β-B₃Si, Bᵢ× defect, supercell size: 32 atoms, chemical potential limit: B-rich / PET-OMAD-S (machine-learned potential) / formation energy 3.10 eV
normal spinel Al₂MgO₄, Ge_Al defect, substitution level 1/16 / LDA / net spin moment of the cell 0.922 μB / largest spin moment on one atom 0.299 μB
AlRh₂Nb, (110) film, ~8 Å thick, outermost Al replaced by Cd / HISS / work function 4.52 eV
ordered CoGa₀.₇₅Al₀.₂₅(110) surface (P4/mmm, no. 123), 6.0-Å-thick slab / PBEsol / surface energy 1.94 J/m2
HfTi3Pt6Ni6 (Fmm2) / MACE-MPA-0 (machine-learned potential) / bulk modulus 223 GPa
Bi₂Sn₄P(10-11) surface (R-3m, no. 166), 11.0-Å-thick slab / TM / work function 4.04 eV
GaCuSiO₄ (I2₁2₁2₁, no. 24), V_Cu× defect, 28-atom host supercell / r2SCAN+rVV10 / net spin moment of the cell 1 μB / largest spin moment on one atom 0.300 μB
La2Rh, (11-20) film, about 8 Å thick, with Ce for the outermost La / optPBE-vdW / magnetic moment 0.38 μB/atom
Hf3Cu4Si2 (P-62m), neutral Si vacancy, 27-atom cell / r²SCAN / density of states within about 0.4 eV of the Fermi level 0.438 states/eV per atom
Sc₂AsSe(11-20) surface (R-3m, no. 166), 9.5-Å-thick slab / r2SCAN+SOC / density of states within about 0.2 eV of the Fermi level 0.487 states/eV per atom
GaAlP2 (P3m1), neutral Al-on-Ga antisite (site 3 of 4), 48-atom cell, from the pure elements / r2SCAN+D3(BJ) / formation energy -0.41 eV
ordered YNiAl₁.₅Ga₀.₅ (Cm, no. 8) / MACE-MPA-0 (machine-learned potential) / formation energy -0.65 eV/atom
cubic CaSiO₃ perovskite (Pm-3m, no. 221), Bi_Si defect, substitution level 1/8 / HISS / calculated widest gap near the Fermi level 3.443 eV / calculated gap between filled and empty levels 1.317 eV / net spin moment of the cell 1 μB / largest spin moment on one atom 0.258 μB
CrTaN(10-10) surface (P31m, no. 157), 4.4-Å-thick slab / PBEsol+DMFT / largest lasting moment of a d shell in the paramagnet 3.202 μB / largest instantaneous moment of a d shell 3.495 μB
Hf₃Si₂ (P4/mbm, no. 127), Co_Si defect, substitution level 1/12 / HSE06 / substitution energy 2.69 eV
BiCuCaBaO₅ (P4mm, no. 99), N_O defect (4-fold site), substitution level 1/20 / HSE06 (remark: doubtful) / net spin moment of the cell 3.909 μB / largest spin moment on one atom 0.733 μB